{"formula": "MoB₂O₆", "sg": "No. 8", "xc": "DFT-HSE06", "theoretical band gap [eV]": 4.43}
{"formula": "anti-Ruddlesden–Popper Ca₄As₂O", "xc": "the RPA on formation and cohesion (on r2SCAN's orbitals)", "formation energy by the RPA [eV per atom]": -1.88, "cohesive energy by the RPA [eV per atom]": 3.93}
{"formula": "PbNdMgOsO₆", "sg": "No. 4", "xc": "DFT-r2SCAN", "volume [Å³/atom]": 12.4}
{"formula": "Nd₂NI₃", "sg": "No. 2", "xc": "G₀W₀@r2SCAN, before the exciton", "remark": "4f levels left out", "theoretical band gap by G0W0, before the exciton [eV]": 4.27}
{"formula": "La₃AcAl₄O₁₂", "sg": "No. 139", "xc": "DFT-HSE06", "volume [Å³/atom]": 10.9}
{"formula": "W₅Si₃", "sg": "No. 140", "xc": "DFT-r2SCAN", "net moment [μB/atom]": 0.00}
{"formula": "Ca₃HfAu₄InBi₃", "sg": "No. 215", "xc": "DFT-r2SCAN", "theoretical band gap [eV]": 0.00}
{"formula": "Cr₃Fe₃Ge₂B", "sg": "No. 189", "xc": "DFT-r2SCAN", "largest atomic moment [μB]": 2.30, "magnetisation [T]": 0.00, "size of the spin polarisation at Fermi level [%]": 0.00, "lead of parallel spins over the best other order [meV per magnetic atom]": -55}